{"formula": "Hacac adsorbed on Ru/Si-terminated CsCl-type RuSi(110)", "case": "Hacac: acetylacetone (enol)", "xc": "rev-vdW-DF2", "adsorption zero-point energy difference, adsorbed minus free state [eV]": 0.03, "Bader net charge Q_ads [e]": -0.81, "Δφ on adsorption at 0.97 nm² per adsorbate [eV]": -0.68, "highest unscaled harmonic adsorbate frequency ω_max [cm⁻¹]": 3042}
{"formula": "bare Si(001)-2×1 surface", "case": "reaction BH3(g) → BH2* + H* (dissociative adsorption; BH2 goes to the Ge atom and H to the Si atom) at the two atoms of one dimer (bare Si and bare Ge), surface cell area 2.36 nm²", "xc": "RPBE//r2SCAN+rVV10", "remark": "not checked against measurements; other bonds change too", "energy of reaction, from isolated reactants to product [eV]": -1.31}
{"formula": "H₂ on Ru(0001) precovered with 1.9 ethylbenzene molecules per nm²", "case": "1.59 nm² cell, PhEt: ethylbenzene", "xc": "r2SCAN+rVV10//rev-vdW-DF2", "remark": "the same calculation in rev-vdW-DF2 missed its lab check on clean surfaces; an adsorbed state may be short-lived; it may split as it lands; the clean surface's cell may differ in width", "change in E_ads with respect to the pristine surface (positive = less strongly bound) [eV]": 0.11}
{"formula": "the (311) twin boundary in C11b WSi2", "xc": "RPBE", "remark": "not checked against measurements", "grain boundary energy per unit area [J m-2]": 1.934}